Calculated properties

a-HfO₂ surface after ligand exchange of 1.7 OH/nm² by F, starting from 6.7 OH/nm², surface area of 1.20 nm² per cell by r2SCAN+rVV10 (remark: one patch of a glass that a learned potential made) -> average Bader charge, before surface modification, on surface Hf atoms that receive 1 added F 2.72 e, mean net atomic charge (Bader) after modification, surface Hf with 1 added F neighbors 2.75 e, starting mean length of the surviving Hf–O back bonds at surface Hf to which 1 added F will be bonded 2.162 angstrom, mean interatomic distance along intact Hf–O back bonds in the modified surface, for surface Hf binding 1 added F 2.157 angstrom
Al2O3 on GaN(0001), Al atom (bonded to 4 O at 1.69 to 1.84 Å; 2.3 Å from the defect's centre; 1.8 Å into the amorphous Al2O3 from the interface at the Ga face (0001) of GaN) at an O vacancy (charge +2; 0.8 Å into the amorphous Al2O3 from the interface at the Ga face (0001) of GaN) in a stack by PBEsol ΔSCF on HSE06 geometries (remark: atoms' shifts narrowly missed their lab check; one small model of the interface; the glass has partly ordered; includes a wider rearrangement of the stack; the frozen core made Al's shifts 12% off in test molecules) -> Al 2p binding energy shift relative to the average inside the defect-free amorphous Al₂O₃ 0.26 eV, aluminum 2p chemical shift excluding final-state screening, referred to the average photoemission line inside the amorphous Al₂O₃ film without the defect 0.37 eV, final-state contribution to the Al 2p core-level shift relative to the mean line inside defect-free amorphous Al₂O₃ -0.11 eV
diamond (100) surface, initially bare with (2×1) symmetric dimers, with 1.0 × 10¹⁴ O atoms/cm² adsorbed, removal of one surface atom as CO(g), surface area of 1.01 nm² per cell by r2SCAN+rVV10 (remark: not checked against measurements; an upper bound; its electronic state is in doubt; r2SCAN+rVV10's magnetism here may be an artefact) -> ΔE_removal at the most favorable site found, with any ligands drawn from the surface 3.85 eV
Ru(0001) (clean surface), reaction Ru(C6H6)(chd) → C12H13Ru* + H* (by C-H scission; Ru(C6H6)(chd) = (benzene)(1,3-cyclohexadiene)ruthenium), cell footprint 1.01 nm², gas pressure set to 10 Pa by transition-state theory on r2SCAN+rVV10 (remark: this method missed its lab check on sticking probabilities; crowded by its periodic images; the adsorbed molecule has a nearly broken bond) -> Ea(from adsorbed state, 250 °C) in the Arrhenius rate law 0.81 eV, log10 of the attempt frequency for reaction from the adsorbed state in s⁻¹ at 250 °C 14.8, log10 k_fwd (k_fwd in s⁻¹, adsorbed reactant) at 250 °C 6.9
HfF₄(100), reaction Hf(NMe2)2* + 2 F* → Hf vacancy + HfF2(NMe2)2(g) at a top Hf atom (originally bonded to 6 F), surface area of 1.52 nm² per cell by RPBE//r2SCAN+rVV10 (remark: not checked against measurements; a state may be metastable) -> desorption energy of the volatile etch product 0.29 eV
a-InGaZnO (In:Ga:Zn = 10:1:1), In atom (bonded to 5 O; 3.96 Å from the defect) at an O vacancy holding one H (charge +1; as H on metal; the missing O was bonded to 3 In; nearest metals In at 2.0 Å, In at 2.3 Å, In at 2.4 Å, In at 3.1 Å and In at 3.6 Å) by HSE06 on r2SCAN geometries (remark: such values missed their lab check, which had only other elements; a learned potential made the glass) -> ¹¹⁵In NMR quadrupolar coupling parameter C_Q 107 MHz
near-interface C dangling bond with three Si neighbours in SiO₂ on the polar 4H-SiC surfaces, 0.8 Å into the 4H-SiC from interface 2, the C face, (000-1), of 4H-SiC against SiO2, total charge 0, reaction: C• + HF → C-F + H by LC-ωPBE (remark: one path at one site in one model; not checked against measurements) -> ΔEIS vs. DB⁰ + HF(g) -0.13 eV, ETS relative to neutral DB + HF(g) 3.46 eV, final-state energy relative to the isolated neutral dangling bond and gas-phase HF 2.37 eV, total-energy change from separated reactants to separated products 2.32 eV
isolated Mo⁰–Bi⁰ atom pair, spin treatment: unrestricted, state: lowest found by scalar-relativistic PBE0 (remark: unlike r2SCAN's) -> Nα − Nβ at R = 0.5 Å 3